DFT results

inward diffusion of B at the ferromagnetic Ni(111) surface, B areal density 2.1 nm⁻², from the energetically preferred site in the top 2.15 Å to that 2.15–4.3 Å below the surface by rev-vdW-DF2 + harmonic transition-state theory (remark: not checked against measurements) => decadic logarithm of the 200 °C rate coefficient in s⁻¹ -5.2, decadic logarithm of the 300 °C rate coefficient in s⁻¹ -2.0, decadic logarithm of the 400 °C rate coefficient in s⁻¹ 0.3